Simulation summary

* CrB-type BV, biaxial ε_∥ = -1.2%, (100) plane: r2SCAN meta-GGA longest distance from B to its first shell of neighbours 1.771 Å, strain normal to the (100) plane 0.657 %
* Si₄TiZr₅ (P4/m): r2SCAN meta-GGA density of states within about 0.2 eV of the Fermi level 0.792 states/eV per atom
* Pb₃SSe₂SnTe (Pmm2): r2SCAN meta-GGA highest zone-centre vibration of the computed cell 187.5 cm⁻¹
* Ag₄AlInPt₂ (P6̄m2): HSE06 hybrid DFT energy of formation -0.26 eV/atom
* Li2CuPS4 (I-4): optB88-vdW (remark: doubtful: it includes the strain energy of another functional's geometry) energy of formation -0.87 eV/atom
* GeSi₆Sn (P4̄2m), under biaxial strain of +2.4% in the (001) plane, other dimensions fixed: HSE06 hybrid DFT calculated smallest direct gap 0.794 eV
* P₂Te (P2₁/m): BEEF-vdW volume 26.1 Å³/atom
* BaY2O4 (Fd-3m): r2SCAN meta-GGA hole mass (harmonic mean over directions) 1.434 m_e